Computed values

Task: estimate the r2SCAN+D3 result for BiAl(BO₃)₂ [C2].
Answer: mass per unit volume 4.68 g/cc and E_compound − E_competing phases 47 meV/atom

Task: estimate the r2SCAN+rVV10 result for CsInCl₃ [Fm-3m].
Answer: total magnetic moment per atom 0.00 μ_B/atom

Q: What does r2SCAN+rVV10 give for Li₂Si₅O₁₁ [C2]?
A: The calculated E_g is 5.80 eV.

Task: estimate the r2SCAN meta-GGA result for CaSc2Te2Br4 [C2/m].
Answer: mass per unit volume 3.95 g/cc, E_compound − E_competing phases 30 meV/atom and crystal binding energy relative to isolated atoms 4.08 eV/atom

Task: estimate the r2SCAN+rVV10 result for LuWSe2Br3 [P-3].
Answer: total magnetic moment per atom 0.00 μ_B/atom

Q: What does r2SCAN meta-GGA give for HgZn₂F₆ [P-31m]?
A: The mean atomic volume is 13.2 Å3/atom.

Q: What does PET-MAD, Reuss's bound at 300 K (on a structure that the potential relaxed and DFT didn't) give for NaHg₂Cd [Cmcm]?
A: The bulk modulus in the Reuss approximation at 300 K computed with a machine-learned force field is 25 GPa.

Task: estimate the an independent-particle absorption spectrum (r2SCAN, shifted to HSE06's gap) result for Hg₈Sb₃O₄F₁₅ [P-1].
Answer: birefringence at 589 nm 0.358, n(589 nm) 1.97 and calculated optical absorption edge minus bandgap 0.12 eV

Task: estimate the r2SCAN meta-GGA result for CaSmCoO4 [I4mm].
Answer: mass per unit volume 6.43 g/cc

Task: estimate the HSE06 hybrid DFT result for LiGeBO₄ [I-4].
Answer: total magnetic moment per atom 0.00 μ_B/atom

Task: estimate the r2SCAN meta-GGA result for CsNbMoO₆ [P4₁].
Answer: mass per unit volume 4.83 g/cc, E_compound − E_competing phases 7 meV/atom and crystal binding energy relative to isolated atoms 5.82 eV/atom

Task: estimate the TASK result for YAg₃(CN)₆ [R-3m].
Answer: calculated E_g^dir − E_g (TASK) 0.06 eV

Task: estimate the r2SCAN meta-GGA result for La3Pt4 [R-3].
Answer: mass per unit volume 12.17 g/cc, E_compound − E_competing phases -3 meV/atom, crystal binding energy relative to isolated atoms 6.16 eV/atom and N(E_F) 0.46 per eV per atom

Task: estimate the r2SCAN meta-GGA result for beryllium metaphosphate [P4₃2₁2].
Answer: total magnetic moment per atom 0.00 μ_B/atom

Task: estimate the r2SCAN+rVV10 result for Cs2AgGaCl6 [Fm-3m].
Answer: conduction-band density of states effective mass 0.29 m_e, electron effective mass in the lightest direction 0.30 m_e, maximum directional electron effective mass 0.30 m_e, vertical energy gap from the conduction band edge to the next band up 4.54 eV, m*_DOS,h 5.41 m_e and smallest principal effective mass of holes 0.88 m_e

Task: estimate the r2SCAN, from the optical spectrum result for Li₃Pd₂Pt [P-6m2] (wavelength: 633, thickness: 10).
Answer: intraband plasma energy ħω_p 6.49 eV